First-principles data

Task: estimate the r2SCAN meta-GGA result for tetragonal indium gallium aluminum phosphide InGaAl2P4 [P-42m] (+0.8% uniaxial strain parallel to [001]).
Answer: lowest ω_opt(Γ) (< 0 if imaginary) 88.84 1/cm

Q: What does MACE-MPA-0 (machine-learned potential) give for Y2Au3Zn [R-3m]?
A: The lowest ω_opt(Γ) (< 0 if imaginary) is -31.41 1/cm.

Task: estimate the HISS result for tetragonal GeO2 (germanium dioxide) [I4_1/amd].
Answer: lowest ω_opt(Γ) (< 0 if imaginary) 214.1 1/cm

Q: What does r2SCAN meta-GGA give for ZrSi2-type hafnium digermanide (+2% uniaxial strain parallel to [001])?
A: The lowest ω_opt(Γ) (< 0 if imaginary) is 63.93 1/cm.

Q: What does DFT (PBEsol) give for ZrNbSn [I4/mmm] (+2% biaxial strain in the (110) plane)?
A: The lowest ω_opt(Γ) (< 0 if imaginary) is 82.17 1/cm.

Q: What does DFT (PBEsol) give for Na3LuBr6 [R3] (on the lattice of Na3LuCl6)?
A: The lowest ω_opt(Γ) (< 0 if imaginary) is 45.70 1/cm.

Task: estimate the DFT (PBEsol) result for tetragonal scandium aluminum nitride Sc7AlN8 [I4/mmm].
Answer: lowest ω_opt(Γ) (< 0 if imaginary) 47.32 1/cm

Q: What does CHGNet 0.3.0 (machine-learned potential) give for cubic TiO2 (titanium dioxide) [Fd-3m]?
A: The lowest ω_opt(Γ) (< 0 if imaginary) is -85.30 1/cm.